P substituting for O (4-fold site) in Ba4Ta2O9 (P63/m) (1 in 18) was studied in GW (G₀W₀@r2SCAN), where its theoretical widest gap near the Fermi level equals 2.283 eV and its theoretical gap between filled and empty levels equals 1.996 eV.
Within HSE06, ordered K$_{0.5}$Rb$_{0.5}$CdIrCl$_6$ (C2, monoclinic) is found to have a theoretical band gap of 3.83 eV.
O substituting for N (site 4 of 4) in YScN2 (Cmmm) (1 in 24) was studied in MACE-MPA-0 (machine-learned potential), where its substitution energy equals -3.54 eV.
Within HSE06, the (10-10) surface of SrSiV2O8 (P-3) (4.6 Å film) is found to have an electron affinity of 4.64 eV.
Within r2SCAN+D3(BJ)-ATM, Ta substituting for Cu in delafossite CuAlO2 (R-3m) (11.1% Ta) is found to have a net spin moment of the cell of 2 μB and a largest spin moment on one atom of 0.578 μB.
The (110) surface of Cs2GeBr6 (Fm-3m) (11.3 Å film) was studied in HSE06, where its surface energy equals 0.08 J/m².
HfSi$_2$C$_3$ (Imm2, orthorhombic) was studied in HSE06, where its theoretical band gap equals 1.27 eV.
Within r2SCAN, a SrAuP(11$\bar{2}$0) slab (P$\bar{6}$m2, hexagonal) (6.4 Å thick film) is found to have a theoretical band gap of 0.15 eV.
Within r2SCAN, La$_3$Ag$_2$NiGa$_3$ (P$\bar{6}$2m, hexagonal) is found to have an energy of formation of -0.49 eV per atom.
Within rVV10, a 2D sheet of NbS$_2$F$_2$ (P$\bar{1}$, triclinic) (1L) is found to have an electron affinity of 4.00 eV.
Cu$_6$In$_2$SnSb (Pmm2, orthorhombic) was studied in OFR2, where its theoretical band gap equals 0.00 eV.
Within PET-OMat-S (machine-learned potential), a Sn atom occupying a Pt lattice site (next to 2 Cu and 10 Pt) in Pt$_7$Cu (Fm$\bar{3}$m, cubic) (substitution level 1/28) is found to have a substitution energy of -1.00 eV.